Computed values

compound, symmetry, case, method, remark, work function [eV]
CaTiSb2, R3m, "(11-20) surface, 8.1 Å film", r2SCAN, -, 3.9
CoC4N2H4Cl2, -, "neutral C vacancy in a sheet, 26-atom cell", PBEsol, doubtful, 4.3
intermetallic Cu3In2 (0001) surface, No. 164, film 5.4 angstroms in thickness, PBEsol, doubtful, 4.2
intermetallic Mg2Ir3Zn3 (010) surface, No. 38, film 11.8 angstroms in thickness, PBEsol, -, 4.6
intermetallic ScHf2Zr4 (11-20) surface, No. 166, film 7.9 angstroms in thickness, r2SCAN, -, 3.1
intermetallic Mg3Sc3Pd2Au (10-10) surface, No. 189, film 12.4 angstroms in thickness, r2SCAN+SOC, -, 3.5
titanium nickel nitride Ti6Ni2N, No. 12, "(110) surface, film 11.4 angstroms in thickness", HSE06, -, 3.4
intermetallic Zr3Au2Zn4, -, "(001) thin film, t_film ≈ 14 Å, surface ∥ parent {10-11}_hex, Mg replacing the outermost Zn", HSE06, -, 3.7
intermetallic Ti2Pd, -, "(101) thin film, slab thickness of about 12 Å", PBEsol, -, 3.4
calcium tin nitride Ca4Sn2N, -, "(001) thin film, ca. 7 Å thick, in the ordered crystal's own setting, outermost Ca sites occupied by Mg", MS-PBEl, -, 3.9
intermetallic Ir4Ni (100) surface, No. 87, film 11.9 angstroms in thickness, vdW-DF3-opt2, -, 5.3
Ti3Mo3Ge2Si, P-62m, "(10-10) surface, 12.0 Å film", HSE06, -, 4.2